| Compound | Symmetry | System | experiment | Functional | Remark | Result |
|---|---|---|---|---|---|---|
| tetragonal ordered Hf0.75Zr0.25O2 | P-4m2, #115 | -0.8% (100) biaxial strain | - | DFT (PBEsol) | - | CBM effective mass 0.87 m_e |
| orthorhombic nickel palladium silicide (NiPdSi2) | Pmn21, #31 | - | - | PET-OMat-S (machine-learned potential) | - | atomic volume 13.6 A^3/atom |
| monoclinic cesium manganese iron fluoride (Cs2MnFeF8) | P21/c, #14 | - | - | PBE+U | - | magnetization M 0.08 μB/atom |
| antifluorite Mg2Pb | - | +0.75% (001) biaxial strain | - | DFT (PBE) | doubtful: the k-mesh, or the interpolation on it, may be too coarse | density of states N(E) averaged over approximately E_F ± 0.2 eV 0.118 states/eV per atom |
| Ta2NbMo2C5 | I4/mmm | - | - | r2SCAN meta-GGA | - | calculated band gap E_g 0.00 eV |
| cubic ordered MgSe0.75S0.25 | Pm-3m, #221 | [001]–[110] shear strain: +2.4% | - | DFT (PBE) | - | elastic strain energy 1.628 meV per atom; shear stress component 1.080 GPa |
| rhombohedral scandium gallium oxide (ScGaO3) | R3c, #161 | - | - | r2SCAN meta-GGA | - | Hill shear modulus 83.49 GPa; Young's modulus (Voigt–Reuss–Hill average) 219.0 GPa; elastic modulus C11 346.2 GPa; elastic modulus C12 175.8 GPa; elastic modulus C13 116.7 GPa |
| alpha-quartz GeO2 | P3221 | at 3 GPa | - | DFT (PBEsol) | doubtful | mean nearest-neighbour distance 1.748 Å; minimum first-shell coordination distance d_min of O 1.748 Å; d_max from O to its first coordination shell 1.757 Å |
| Ag3Sn | Pm-3m | on the lattice of Pt3Sn | - | DFT (PBE) | - | mean nearest-neighbour distance 2.871 Å; avg. NN distance at the Ag site (12 neighbors) 2.871 Å |
| rhombohedral Co3Cu3Al2 intermetallic | R-3m, #166 | - | - | DFT (PBE) | - | density of states N(E) averaged over approximately E_F ± 0.2 eV 0.779 states/eV per atom; spin polarization around the Fermi energy -41.56 %; maximum site-projected spin moment 1.243 Bohr magnetons |
| orthorhombic tungsten vanadium oxide (WVO4) | Cmmm, #65 | ferromagnetic configuration | - | vdW-DF2 | - | atomic volume 11.5 A^3/atom |
| orthorhombic TiGeO4 | Cmmm, #65 | - | - | DFT (PBEsol) | - | bulk modulus B 234 GPa |
| hexagonal Co2CO | P-6m2, #187 | - | - | MS2 | - | magnetization M 0.54 μB/atom |
| orthorhombic tantalum oxide (Ta2O5) | Cmmm, #65 | -1.6% (001) biaxial strain | unstrained Ta2O5 (phase not stated): band gap = 4.2 eV (300 K) | HSE06@PBE | - | calculated band gap E_g 4.01 eV |
| trigonal aluminum vanadium carbide (AlVC2) | P3m1, #156 | - | - | DFT (PBEsol) | - | magnetization M 0.02 μB/atom |
| cubic GeS2 | Pa-3, #205 | - | GeS2 (orthorhombic, Fdd2): density = 2.942 g/cm³ (287 K) | PBE+D3(BJ) | - | ρ 4.283 g/cc; mean nearest-neighbour distance 2.441 Å; lattice parameter a 5.964 Å; minimum nearest-neighbour distance for Ge 2.441 Å |
| tetragonal magnesium titanium silicide (MgTi11Si8) | P4/m, #83 | - | - | PET-MAD-S 1.6 (machine-learned potential) | - | lowest ω_opt(Γ) (< 0 if imaginary) 118.4 cm^-1 |
| franklinite (ZnFe2O4) | - | spin-paired calculation | - | WC | doubtful: it includes the strain energy of another functional's geometry | E − E_FM (reference started ferromagnetic) -207.8 meV per Fe atom |
| Cu2InAlO4 | C2/m | - | - | MACE-MPA-0 (machine-learned potential) | - | atomic volume 12.3 A^3/atom |
| Cs2InYBr6 | Fm-3m | - | - | MACE-MPA-0 (machine-learned potential) | without LO-TO splitting | ω_max(Γ) 167 cm^-1 |
| hexagonal yttrium aluminum cobalt oxide (Y2AlCoO6) | P-6m2, #187 | lattice fixed to that of Y2MnCoO6 | - | DFT (PBE) | - | density of states N(E) averaged over approximately E_F ± 0.2 eV 0.441 states/eV per atom; spin polarization around the Fermi energy -85.66 %; maximum site-projected spin moment 1.641 Bohr magnetons |
| YZr2Ni3Al3 | Imm2 | - | - | DFT-LDA | doubtful: it includes the strain energy of another functional's geometry | ΔE vs. Amm2 order 1.220 meV per atom |
| hexagonal ordered W0.5Mo0.5S2 | P-6m2, #187 | - | - | GFN1-xTB (tight binding) | doubtful: it relaxed to a cell whose proportions differ from the given one's by over 8% | atomic volume 17.3 A^3/atom |
| orthorhombic iron nickel oxide (Fe3NiO4) | Pmmm, #47 | -2% (001) biaxial strain | - | DFT (PBEsol) | - | atomic volume 9.4 A^3/atom |
| monoclinic TaW3Se5Te3 | Pm, #6 | - | - | DFT-LDA | - | atomic volume 21.7 A^3/atom |
| orthorhombic Al3P2As | Imm2, #44 | - | - | DFT (PBE) | - | hole effective mass (harmonic mean over directions) 0.308 m_e; Hill shear modulus 45.70 GPa; Young's modulus (Voigt–Reuss–Hill average) 114.4 GPa; Poisson's ratio (Voigt–Reuss–Hill average) 0.252; empirical Vickers hardness estimate 6.900 GPa |
| trigonal TaMoSSe3 | P3m1, #156 | - | - | PBE+D3(BJ) | - | ρ 7.606 g/cc; mean nearest-neighbour distance 2.521 Å; lattice parameter a 3.319 Å; c lattice constant 12.49 Å; avg. NN distance at the Ta site (6 neighbors) 2.575 Å |
| monoclinic lithium titanium oxide (Li2TiO3) | C2/c, #15 | - | - | DFT (PBE) | - | minimum first-shell coordination distance d_min of O 1.968 Å; d_max from O to its first coordination shell 2.325 Å |
| monoclinic Pd2AuAg intermetallic | C2/m, #12 | - | - | r2SCAN+SOC | - | calculated band gap E_g 0.00 eV |
| WMoS2Se2 | P3m1 | -0.75% biaxial strain in the (0001) plane | - | PBE+D3(BJ) | - | CBM effective mass 0.52 m_e |
| GeSSe | - | freestanding sheet, uniaxial ΔL/L_0 = +1.2% along the in-plane direction orthogonal to a shortest lattice vector | - | DFT (PBE) | without LO-TO splitting | ω_max(Γ) 353 cm^-1 |
| Co3Pd | Imm2 | spins ferromagnetic | - | DFT (PBEsol) | - | lattice parameter a 2.575 Å; b 8.217 Å; c lattice constant 4.407 Å; ρ 10.09 g/cc; mean nearest-neighbour distance 2.490 Å |